Simulation summary

low-density amorphous structure of InGaZnO4 at 4.75 grams per cubic centimetre, In atom (neighbours O at 2.14, 2.14, 2.15, 2.19, 2.23 and 2.48 Å; nearest metal Ga at 3.09 Å; 3.83 Å from the defect) at an O vacancy holding one H (charge 0; as H on metal; the missing O was bonded to 2 Ga and 1 Zn; nearest metals Zn at 1.7 Å, Ga at 1.7 Å, Ga at 2.7 Å, Ga at 3.6 Å and In at 3.8 Å) | r2SCAN meta-GGA (remark: not checked against measurements; a learned potential made the glass; it may ionize in a larger cell; this method's Ga and In couplings were 30 to 70% too small in two measured radicals; the isotropic part lacks core polarization; this form is never the stable one in HSE06) | isotropic hyperfine constant A_iso of ¹¹⁵In 175 MHz | smallest-magnitude principal value of the ¹¹⁵In hyperfine tensor 172 MHz | ¹¹⁵In HFCC (intermediate-magnitude principal component) 172 MHz | A_max(¹¹⁵In) (hyperfine principal value of largest magnitude) 180 MHz
amorphous In-Zn mixed oxide with a molar In-to-Zn ratio of 1:2, In atom (neighbours O at 2.08, 2.08, 2.13, 2.13 and 2.18 Å; nearest metal Zn at 2.98 Å; 3.24 Å from the defect) at interstitial H (charge 0; as H on metal; nearest metals Zn at 1.8 Å, Zn at 1.8 Å, Zn at 1.9 Å, Zn at 2.8 Å and In at 3.2 Å) | HSE06 on r2SCAN geometries (remark: a learned potential made the glass; this method's Ga and In couplings were 30 to 70% too small in two measured radicals; the isotropic part lacks core polarization; this form is never the stable one in HSE06) | isotropic hyperfine constant A_iso of ¹¹⁵In -32.8 MHz | smallest-magnitude principal value of the ¹¹⁵In hyperfine tensor -32.4 MHz | ¹¹⁵In HFCC (intermediate-magnitude principal component) -32.9 MHz | A_max(¹¹⁵In) (hyperfine principal value of largest magnitude) -33.0 MHz